Simulation summary

formula; space group; case; method; result
FeB-type TiSi; Pnma; +3% uniaxial strain along [010], other dimensions held; MACE-MPA-0 (machine-learned potential); "energy relative to the unstrained structure 10.12 meV/atom; stress along the uniaxial loading direction (positive for tension) 7.131 GPa"
Al2PAs; R3m; +3% biaxial strain in the (0001) plane; LDA; "energy relative to the unstrained structure 20.33 meV/atom; average of the two in-plane principal stresses (tension taken as positive) 4.918 GPa"
rhombohedral TaLi₇O₆; R3; +4.5% [0001] uniaxial strain; AM05; "energy relative to the unstrained structure 7.457 meV/atom; stress along the uniaxial loading direction (positive for tension) 5.709 GPa"
TiSi2O6; C222; +2% biaxial strain in the (001) plane; CHGNet 0.3.0 (machine-learned potential); "energy relative to the unstrained structure 3.398 meV/atom; average of the two in-plane principal stresses (tension taken as positive) 1.663 GPa"
oldhamite (calcium sulphide); -; +2.4% (111) biaxial strain; GGA-PBE; "energy relative to the unstrained structure 8.992 meV/atom; average of the two in-plane principal stresses (tension taken as positive) 2.514 GPa"
anti-CdI2-type dititanium oxide; -; +1.5% (0001) biaxial strain; PET-MAD-S 1.6 (machine-learned potential); "energy relative to the unstrained structure 5.322 meV/atom; average of the two in-plane principal stresses (tension taken as positive) 4.534 GPa"
rhombohedral Ti₂WZrC₄; R-3m; -3% (0001) biaxial strain; MACE-MPA-0 (machine-learned potential); "energy relative to the unstrained structure 31.57 meV/atom; average of the two in-plane principal stresses (tension taken as positive) -16.06 GPa"
Sn₄ZrHfS₁₂; -; 2D slab, +4% uniaxial strain along the shortest lattice vector; GGA-PBE; "energy relative to the unstrained structure 11.79 meV/atom; uniaxial stress (tension positive) 2.369 N/m"
WMoS4; -; sheet, -1% biaxial strain in its plane; Stillinger-Weber (force field); "energy relative to the unstrained structure 2.603 meV/atom; mean in-plane stress (σxx + σyy)/2 (negative in compression) -1.523 N/m"
orthorhombic Ti₃SrBa₂O₉; Cmmm; -2.25% [001] uniaxial strain; rigid-ion Morse (force field); "energy relative to the unstrained structure 3.049 meV/atom; stress along the uniaxial loading direction (positive for tension) -3.525 GPa"
monoclinic NbTi₃O₈; P2/m; under biaxial strain of +3% in the (100) plane, other dimensions fixed; rVV10; "energy relative to the unstrained structure 27.71 meV/atom; average of the two in-plane principal stresses (tension taken as positive) 12.22 GPa"
orthorhombic Sn₄SiGe₅; Imm2; +3% [010] uniaxial strain; GFN1-xTB (tight binding); "energy relative to the unstrained structure 3.495 meV/atom; stress along the uniaxial loading direction (positive for tension) 1.296 GPa"